Calculated properties

Formula, Space group, Case, Theory, Remark, Result
stannite SnZnCu2S4, -, copper antisite on the zinc site, DD-RSH-CAM, -, E(0/+1) - E_VBM 0.26 eV; E_CBM - E(0/+1) 1.30 eV; E(−1/0) - E_VBM 0.93 eV; E_CBM - E(−1/0) 0.63 eV
orthorhombic Hf2CuLaN4, "Cmcm, #63", "nitrogen vacancy defect, Wyckoff site 4c, atomic coordinates 0, 0.44, 0.25", DD-RSH-CAM, further charges may be stable, E(+1/+2) - E_VBM 0.25 eV; E_CBM - E(+1/+2) 0.77 eV; E(0/+1) - E_VBM 1.02 eV; E_CBM - E(0/+1) 0.00 eV